[rev-vdW-DF2] surface reaction RuF5(ads) + Al(ads) → RuF4(ads) + AlF(ads) on Ru(0001) (remark: further bonds break past the saddle): breaking Ru-F bond distance at the TS = 2.00 Å, length of the forming F-Al bond in the transition state = 3.26 Å, abs(ν_imag) at the TS, rigid slab = 47 cm-1, net charge on the adsorbate at the saddle point (Bader partitioning) = -0.50 e, ZPE correction to Ea,fwd = -0.01 eV
[rev-vdW-DF2] Langmuir–Hinshelwood step Al(N(CH3)2)3* + RuF5* → Al(N(CH3)2)3F* + RuF4* on the Al-terminated RuAl(100) slab (remark: the saddle has no imaginary mode on a rigid slab; further bonds break past the saddle): breaking Ru-F bond distance at the TS = 2.23 Å, length of the forming Al-F bond in the transition state = 2.09 Å, net charge on the adsorbate at the saddle point (Bader partitioning) = -3.59 e, ZPE correction to Ea,fwd = 0.01 eV